Calculated properties

SiClF2(ads) → SiClF(ads) + F(ads) on Si-terminated IrSi(011) (axes b < a < c) by r²SCAN+rVV10//rev-vdW-DF2 (remark: not checked against measurements) -> reaction energy with each species adsorbed separately -0.47 eV
fluorinated bixbyite Y2O3(111) at a bridging F coverage of 3.1 nm⁻², etch step HBr(g) → Br (on 3 Y) + H (on 1 O) (HBr splitting its H-Br bond, starting over Y and O), 1.94 nm² cell by rev-vdW-DF2//r²SCAN+rVV10 (remark: not checked against measurements) -> reaction energy from separated reactants to product -2.60 eV
Cu(111) surface reaction H* + Zn(C2H5)* → C2H6* + Zn* by RPBE//rev-vdW-DF2 (remark: this method puts whole depositions too far uphill) -> reaction energy with each species adsorbed separately -0.25 eV
non-crystalline SiO2 with 4.1 surface OH groups per square nanometer, reaction FC6H4NH2 → C6H5FN* + H* (by N-H scission, opening one of the surface's Si-O bonds), 1.45 nm² cell by ωB97M-V//r²SCAN+rVV10 (remark: not checked against measurements; one patch of a glass that a learned potential made; the slab has a lower form) -> ΔE_rxn (separated reactants → adsorbed products, surface annealed) -0.53 eV
reaction Ir(MeCp)(chd)* → Ir(MeCp)* + chd* on Ir(111), chd: 1,3-cyclohexadiene by RPBE//rev-vdW-DF2 (remark: this method puts whole depositions too far uphill) -> reaction energy with each species adsorbed separately -2.40 eV
amorphous Si3N4 with 4.3×10¹⁴ cm⁻² NH2 and 4.3×10¹⁴ cm⁻² NH, reaction pyrrole → NC4H4* + H* (by N-H scission, opening one of the surface's Si-N bonds), 1.16 nm² cell by rev-vdW-DF2//r²SCAN+rVV10 (remark: not checked against measurements; its edge-sharing tetrahedra may be unusually reactive; one patch of a glass that a learned potential made; the slab has a lower form) -> ΔE_rxn (separated reactants → adsorbed products, surface annealed) -0.59 eV
the reaction SiCl3N(C(CH3)(NCH3))(CH3)* → Me-amd* + SiCl3* on Ni-terminated δ-Ni2Si(100) (axes b < a < c), Me-amd: N,N'-dimethylacetamidinate by optB88-vdW//rev-vdW-DF2 (remark: not checked against measurements; a lower, chelated state may have been missed) -> reaction energy with each species adsorbed separately -0.97 eV
non-crystalline Al2O3 with 7.2 surface OH groups per square nanometer, reaction O-H* + GeCl4 → O-GeCl3* + HCl, 1.11 nm² cell by optB88-vdW//r²SCAN+rVV10 (remark: not checked against measurements; one patch of a glass that a learned potential made; the slab has a lower form) -> reaction energy with the products still adsorbed, referenced to the separated reactants -0.85 eV, reaction energy from the separated reactants to the separated products -0.39 eV, desorption energy E_des of the gas-phase product 0.46 eV
reaction Mo((CH3)3CNH)(NH)* + H* → Mo(NH)* + (CH3)3CNH2* on Mo/N-terminated β-Mo2N(001) by r²SCAN+rVV10//rev-vdW-DF2 (remark: this method puts whole depositions too far uphill; the program warned about an electronic state) -> reaction energy with each species adsorbed separately 1.39 eV
H–P bond cleavage in adsorbed PH, leaving H* and P*, on CoSi2(111) with Si termination by rev-vdW-DF2 (remark: not checked against measurements) -> reaction energy with each species adsorbed separately -0.08 eV
reaction Ru(CH3C(CH)CHC(CH2)CH3)(dmpd)* → Ru(dmpd)* + CH3C(CH)CHC(CH2)CH3* on Ru(10-15), dmpd: 2,4-dimethylpentadienyl by RPBE//rev-vdW-DF2 (remark: this method puts whole depositions too far uphill) -> reaction energy with each species adsorbed separately -0.64 eV
CH3CCH3* → CH3CCH2* + H* on the Si/Ti-terminated C54-TiSi2(131) surface (lattice parameters a < b < c) by rev-vdW-DF2 (remark: not checked against measurements) -> reaction energy with each species adsorbed separately 0.04 eV
amorphous Si40O70 (SiOₓ, x = 1.75), reaction Si-O + NH3 → Si-NH2 + H-O of one molecule with one Si-O bond, mean over 3 typical bonds by PBE0-D3(BJ) on r²SCAN+rVV10 geometries (remark: the same calculation in r2SCAN+rVV10 missed its lab check on reaction energies; the glass is a bond-switching model; at some sites the attacked bond doesn't fully break) -> Δ_rE relative to the infinitely separated molecule and glass, negative if exoergic 1.10 eV
surface step TaCl5* + Al* ⟶ TaCl4* + AlCl* on Al3Ta(110) terminated by Al by RPBE//rev-vdW-DF2 (remark: this method puts whole depositions too far uphill; the program warned about an electronic state) -> reaction energy with each species adsorbed separately -0.69 eV
the reaction Al(acac)(CH3)* → Al(acac)* + CH3* on Al-terminated θ-CuAl2(001) precovered with 10.9 O per nm², 1.46 nm² cell, acac: acetylacetonate by RPBE//rev-vdW-DF2 (remark: this method puts whole depositions too far uphill; the surface itself rearranges; the layer rearranges into a lower form than its reference; an adsorbed state may be short-lived; the layer has a lower arrangement that the search missed; may include a further rebuilding of the surface) -> reaction energy with each species adsorbed separately -0.38 eV
H loss from CH3NH* to give CH2NH* and H* on the N-terminated (10-11) facet of epsilon-TaN by r²SCAN+rVV10//rev-vdW-DF2 (remark: not checked against measurements) -> reaction energy with each species adsorbed separately -0.98 eV
Re(0001) bearing 3.8 terrace F per nm², etch step *ReO3 + *F → ReO3F(g) (the Re is an adatom, and takes F from the terrace), 1.05 nm² cell by RPBE//r²SCAN+rVV10 (remark: not checked against measurements) -> ΔE_rxn (to separated products) 1.55 eV, reaction energy to the most stable adsorbed product state found 0.20 eV, ΔE_des of the volatile product from its most stable adsorbed configuration located 1.36 eV
non-crystalline HfO2 with 6.7 surface OH groups per square nanometer, reaction [C6H5S]* + HfCl4 → Cl* + [C6H5S]HfCl3 at a full inhibitor layer of benzenethiol (bound by PhSH + OH* → C6H5S* + H2O; 4.2 per nm²), 1.19 nm² cell by rev-vdW-DF2//r²SCAN+rVV10 (remark: not checked against measurements; in the adsorbed product the ligand only bridges to the surface; one patch of a glass that a learned potential made; other bonds change too) -> reaction energy with the products still adsorbed, referenced to the separated reactants -0.55 eV
the reaction Al(C2H5)3I* → Al(C2H5)3* + I* on Al-terminated γ-TiAl(110) by RPBE//rev-vdW-DF2 (remark: this method puts whole depositions too far uphill) -> reaction energy with each species adsorbed separately 0.13 eV
the reaction SiF3CH3* → CH3* + SiF3* on W(110) by RPBE//rev-vdW-DF2 (remark: not checked against measurements) -> reaction energy with each species adsorbed separately -0.60 eV
clean GaAs(001)-β2(2×4), strained by −3.0% in its plane, reaction 2 As (top layer) → As2(g) + a dimer vacancy (desorption of a group V dimer) at the two atoms of one dimer (bare As and bare As), the dimer is a top one, 2.40 nm² cell by ωB97M-V//r²SCAN+rVV10 (remark: not checked against measurements; for the first to leave a perfect terrace) -> reaction energy with products at infinite separation 3.47 eV
Al(111) bearing 5.4 terrace Cl per nm², etch step *AlCl + *Cl → AlCl2(g) (the Al is an adatom, and takes Cl from the terrace), 1.10 nm² cell by r²SCAN+rVV10 (remark: not checked against measurements; another form of the site takes a further ligand with no barrier) -> surface reaction energy before product desorption -0.49 eV
hydrogenated amorphous SiCN with 39 atomic percent hydrogen (simulated as Si36N22C28H54), reaction Si-N + NH3 → Si-NH2 + H-N of one molecule with one Si-N bond, lowest found in a search over such bonds by PBE0-D3(BJ) on r²SCAN+rVV10 geometries (remark: the same calculation in r2SCAN+rVV10 missed its lab check on reaction energies; the glass is a bond-switching model) -> Δ_rE relative to the infinitely separated molecule and glass, negative if exoergic -1.15 eV
hydroxylated monoclinic ZrO2(-111) with 4.5 bridging OH nm⁻², reaction O-H* + HfCl4 → O-HfCl3* + HCl at a full inhibitor layer of aniline (bound by aniline + OH* → C6H6N* + H2O; 2.3 per nm²), 1.33 nm² cell by r²SCAN+rVV10 (remark: not checked against measurements; the separated products may be too high) -> reaction energy from the separated reactants to the separated products -1.28 eV
the reaction Mo((CH3)3CN)2(N(CH3)2)2* → Mo((CH3)3CN)2(N(CH3)2)* + N(CH3)2* on Mo(321) by rev-vdW-DF2 (remark: this method puts whole depositions too far uphill) -> reaction energy with each species adsorbed separately -2.57 eV
loss of the CH3CH(CH2)CH3 ligand from Al(CH3CH(CH2)CH3)Cl2* to form AlCl2* and CH3CH(CH2)CH3* on the Al-terminated (110) surface of Al3Ti by rev-vdW-DF2 (remark: this method puts whole depositions too far uphill) -> reaction energy with each species adsorbed separately 0.36 eV
the reaction CH3O* → CH3* + O* on Al-terminated RuAl(100) by rev-vdW-DF2 (remark: not checked against measurements) -> reaction energy with each species adsorbed separately -0.66 eV
the reaction Ni(cyclo[C(CHCH3)CHCHCHCH])(EtCp)* → Ni(EtCp)* + cyclo[C(CHCH3)CHCHCHCH]* on Si-terminated NiSi2(111) by r²SCAN+rVV10//rev-vdW-DF2 (remark: this method puts whole depositions too far uphill) -> reaction energy with each species adsorbed separately -1.93 eV
the reaction RhF5* → RhF4* + F* on Si-terminated MnP-type RhSi(011) (axes b < a < c) by rev-vdW-DF2 (remark: this method puts whole depositions too far uphill) -> reaction energy with each species adsorbed separately -2.28 eV
surface reaction SiBrCl(a) → SiCl(a) + Br(a) on the Si termination of hexagonal MoSi2(10-11) by rev-vdW-DF2 (remark: not checked against measurements; the surface itself rearranges) -> reaction energy with each species adsorbed separately -0.54 eV
C2H4* dissociation to 2 CH2* on the Si termination of Mo3Si(110) by r²SCAN+rVV10//rev-vdW-DF2 (remark: not checked against measurements) -> reaction energy with each species adsorbed separately 0.22 eV
cyclo[C(CHC)CHCHCHCH]* → CHCHCHCHCCHC* on Ni(111) by RPBE//rev-vdW-DF2 (remark: not checked against measurements) -> reaction energy with each species adsorbed separately 0.71 eV